The 197Au Mössbauer spectrum of Ba2Pt3AuBi4 (space group P-4m2) was studied in r²SCAN+rVV10, where its quadrupole splitting (QS) at the Au site equals -0.48 mm/s, its Vzz at the Au nucleus equals -4.51 ×10²¹ V/m² and its Au quadrupolar asymmetry parameter ηQ equals 0.00. Within r²SCAN, the 197Au Mössbauer spectrum of Sr6Au(CN2)2N3 (space group P21212) is found to have a quadrupole splitting (QS) at the Au site of -7.36 mm/s, a Vzz at the Au nucleus of -69.4 ×10²¹ V/m² and an Au quadrupolar asymmetry parameter ηQ of 0.01. Within r²SCAN, the 193Ir Mössbauer spectrum of tetragonal In5IrZr (space group P4/mmm) is found to have a quadrupole splitting (QS) at the Ir site of 0.97 mm/s, a Vzz at the Ir nucleus of 6.31 ×10²¹ V/m² and an Ir quadrupolar asymmetry parameter ηQ of 0.00. The 193Ir Mössbauer spectrum of monoclinic IrPSeS3 (space group C2/m) was studied in r²SCAN+rVV10, where its quadrupole splitting (QS) at the Ir site equals 0.83 mm/s, its Vzz at the Ir nucleus equals 5.32 ×10²¹ V/m² and its Ir quadrupolar asymmetry parameter ηQ equals 0.32. Within r²SCAN, the 193Ir Mössbauer spectrum of orthorhombic In4IrNiSr2 (space group Amm2) is found to have a quadrupole splitting (QS) at the Ir site of 2.36 mm/s, a Vzz at the Ir nucleus of 15.3 ×10²¹ V/m² and an Ir quadrupolar asymmetry parameter ηQ of 0.01. The 197Au Mössbauer spectrum of trigonal Al2Au2AgSc (space group P-3m1) was studied in r²SCAN, where its quadrupole splitting (QS) at the Au site equals 1.91 mm/s, its Vzz at the Au nucleus equals 18.0 ×10²¹ V/m² and its Au quadrupolar asymmetry parameter ηQ equals 0.00. Within r²SCAN, the 197Au Mössbauer spectrum of trigonal In6AuSr2 (space group P-3m1) is found to have a quadrupole splitting (QS) at the Au site of -0.38 mm/s, a Vzz at the Au nucleus of -3.61 ×10²¹ V/m² and an Au quadrupolar asymmetry parameter ηQ of 0.00. Within r²SCAN, the 197Au Mössbauer spectrum of tetragonal Zn2AuPt (space group I4/mmm) is found to have a quadrupole splitting (QS) at the Au site of 1.81 mm/s, a Vzz at the Au nucleus of 17.1 ×10²¹ V/m² and an Au quadrupolar asymmetry parameter ηQ of 0.00. Within r²SCAN, the 197Au Mössbauer spectrum of hexagonal ZnAuV4C2 (space group P-6m2) is found to have a quadrupole splitting (QS) at the Au site of -2.30 mm/s, a Vzz at the Au nucleus of -21.7 ×10²¹ V/m² and an Au quadrupolar asymmetry parameter ηQ of 0.00. The 193Ir Mössbauer spectrum of tetragonal IrMgBa (space group P4/nmm) was studied in r²SCAN, where its quadrupole splitting (QS) at the Ir site equals -1.10 mm/s, its Vzz at the Ir nucleus equals -7.14 ×10²¹ V/m² and its Ir quadrupolar asymmetry parameter ηQ equals 0.00. Within r²SCAN, the 193Ir Mössbauer spectrum of tetragonal AlIr2ZrLa (space group I-4m2) is found to have a quadrupole splitting (QS) at the Ir site of -4.80 mm/s, a Vzz at the Ir nucleus of -27.5 ×10²¹ V/m² and an Ir quadrupolar asymmetry parameter ηQ of 0.93. Within r²SCAN+rVV10, the 197Au Mössbauer spectrum of rhombohedral Bi2AuAs (space group R-3m) is found to have a quadrupole splitting (QS) at the Au site of -0.55 mm/s, a Vzz at the Au nucleus of -5.15 ×10²¹ V/m² and an Au quadrupolar asymmetry parameter ηQ of 0.00. The 197Au Mössbauer spectrum of Ti4AuC2P (space group P-6m2) was studied in r²SCAN, where its quadrupole splitting (QS) at the Au site equals -3.21 mm/s, its Vzz at the Au nucleus equals -30.3 ×10²¹ V/m² and its Au quadrupolar asymmetry parameter ηQ equals 0.00. The 193Ir Mössbauer spectrum of tetragonal Ir2RuYB (space group P4/mmm) was studied in r²SCAN, where its quadrupole splitting (QS) at the Ir site equals -2.52 mm/s, its Vzz at the Ir nucleus equals -15.1 ×10²¹ V/m² and its Ir quadrupolar asymmetry parameter ηQ equals 0.73. The 197Au Mössbauer spectrum of tetragonal Ga2AuPtLa (space group P4/nmm) was studied in r²SCAN, where its quadrupole splitting (QS) at the Au site equals 0.09 mm/s, its Vzz at the Au nucleus equals 0.85 ×10²¹ V/m² and its Au quadrupolar asymmetry parameter ηQ equals 0.00. The 197Au Mössbauer spectrum of tetragonal AuAg2AsS4 (space group I-4) was studied in r²SCAN, where its quadrupole splitting (QS) at the Au site equals -0.56 mm/s, its Vzz at the Au nucleus equals -5.29 ×10²¹ V/m² and its Au quadrupolar asymmetry parameter ηQ equals 0.00.